InGaZnO$_{4}$ in a low-density amorphous state at 5.53 g/cm³, O atom (bonded to 1 In and 3 Zn; 2.54 Å from the defect) at an O vacancy (charge +2; the missing O was bonded to 1 In and 3 Zn; nearest metals Zn at 2.1 Å, In at 2.2 Å, Zn at 2.7 Å, Zn at 2.8 Å and Ga at 3.3 Å) | r²SCAN (remark: such values missed their lab check; a learned potential made the glass) | C_Q (e²qQ/h) of ¹⁷O: -3.42 MHz | quadrupolar asymmetry parameter η$_{Q}$: 0.70
electron-impact ion-pair formation from gas-phase Sn(NH$_{2}$) giving Sn⁺ + NH$_{2}$⁻ | ωB97M-V//ωB97X-D3(BJ) (remark: not checked against measurements) | thermodynamic energy threshold E$_{thr}$ at 0 K: 9.39 eV
amorphous SiO$_{2}$ surface at a coverage of 4.1 OH per nm², C atom (in a molecule with no bond to the surface; bonded to O and 2 C; one of 2 alike) of intact adsorbed acetylacetone (enol), adsorbed at a surface density of 0.69 × 10¹⁴ per cm² | PBEsol ΔSCF on r²SCAN+rVV10 geometries (remark: not checked against measurements; one small patch, and a learned potential made the glass; the surface is metastable, as it has a lower form) | C 1s core-level binding energy shift ΔE$_{B}$ referenced to C bonded to O and 2 C in the free Hacac molecule (1.25, 1.43 and 1.50 Å from its heavy neighbors): 0.01 eV
adsorbate-free CoSi$_{2}$(111) cut to expose an intact Si-Co-Si sandwich layer, C atom (bonded to O, and to Co of the surface) of intact adsorbed CO, adsorbed at a surface density of 0.91 × 10¹⁴ per cm² | r²SCAN on r²SCAN+rVV10 geometries | ground-state Bader charge of C: 0.85 e | QTAIM charge of C in the presence of the core hole, including the hole's charge: 0.18 e | Bader electron gain ΔN of the adsorbate in response to core ionization (overestimates the transferred charge): 1.08
the reaction Pt(MeCp)(CH3)* → Pt(MeCp)* + CH3* on Si-terminated PtSi(011) (axes b < a < c) | optB88-vdW//rev-vdW-DF2 (remark: the same calculation in rev-vdW-DF2 missed its lab check) | activation energy (E$_{a}$) relative to the adsorbed reactant state: 0.23 eV
Dy$_{2}$O$_{3}$ (Ia-3), tungsten interstitial | r²SCAN with HSE06 band edges (remark: a lower state may be missing; spin-orbit coupling matters here, and is left out; less sure for a partly filled d or f shell; an unsure finite-size correction; the host's gap may be too narrow) | charge-state transition level (6+/5+) referenced to the VBM: 1.51 eV | charge-state transition level (6+/5+) under the CBM: 3.94 eV
bare Mo(110) surface, Cl atom (bonded to Al, and to Mo of the surface) of intact adsorbed AlMe2Cl, adsorbed at a surface density of 0.89 × 10¹⁴ per cm² | r²SCAN ΔSCF on r²SCAN+rVV10 geometries (remark: not checked against measurements; at best metastable, as a reacted form is lower) | core-level Cl 2p3/2 binding-energy shift (relative to Cl bonded to Al in gaseous AlMe2Cl, after adding the adsorbate-free surface's work function): -1.70 eV | initial-state part of the Cl 2p3/2 shift (relative to Cl bonded to Al in gaseous AlMe2Cl, after adding the adsorbate-free surface's work function): 1.31 eV | final-state (screening) part of the Cl 2p3/2 shift (relative to Cl bonded to Al in gaseous AlMe2Cl, after adding the adsorbate-free surface's work function): -3.01 eV
Si(111):F with one F per top Si, etch step (*Si)3Si• + CH3Cl(g) → (*Si)3SiCl + CH3(g) (the dangling bond taking Cl from CH3Cl), surface area of 1.15 nm² per cell | r²SCAN+rVV10 (remark: not checked against measurements) | reactant adsorption energy before reaction (negative means binding): -0.33 eV | ΔE (separated reactants → separated products): -0.55 eV | energy of reaction from the isolated reactants to the adsorbed products, without desorption: -0.64 eV | reaction energy of the product desorption step: 0.09 eV
bare W(110) surface, C atom (bonded to H and 2 N) of intact adsorbed 1,2,4-triazole, adsorbed at a surface density of 0.88 × 10¹⁴ per cm² | RPBE ΔSCF on r²SCAN+rVV10 geometries (remark: its lab check passed, but had no case like this) | Fermi-referenced C 1s XPS binding energy calibrated to a single measured peak: 285.74 eV
Si$_{36}$N$_{22}$C$_{28}$H$_{54}$ model of a-SiCN:H at 39 at% H, reaction Si-C + H2 → Si-H + H-C of one molecule with one Si-C bond, attack at Si with 1 N and 3 C nearest neighbors, breaking a typical 1.89 Å bond to C, which has 4 Si neighbors and bond angles of 89°, 104° and 132° with that bond | PBE0-D3(BJ) on r²SCAN+rVV10 geometries (remark: the glass is a bond-switching model) | calculated E$_{g}$(Γ) before the molecule arrives: 5.49 eV | calculated HOMO–LUMO gap of the reactant-complex cell at Γ: 5.53 eV | calculated transition-state band gap at Γ: 5.06 eV | calculated zone-centre energy gap of the cell at the product geometry: 5.26 eV
ZnO (P63mc) with Mg on 1.39% of the Zn sites (5.9×10²⁰ cm⁻³), periodic array of neutral dopants, at the undoped r2SCAN lattice, no spin-orbit coupling | LAK on r²SCAN geometries (remark: the same calculation in HSE06 missed its lab check) | calculated Δ(E$_{C}$ − E$_{V}$) on doping for the host-like band edges: 0.032 eV
gaseous (cyclopentadienyl)tris(dimethylamido)hafnium (HfCp(NMe2)3), Hf atom (bonded to 3 N and 5 C), molecule in vacuo | PBEsol ΔSCF on r²SCAN+rVV10 geometries (remark: its lab check passed, but lacked some of these elements; less sure for a transition metal in a compound) | Hf 4f7/2 XPS peak shift in binding energy, referenced to Hf with 4 bonded Cl neighbours in HfCl$_{4}$ vapour: -3.72 eV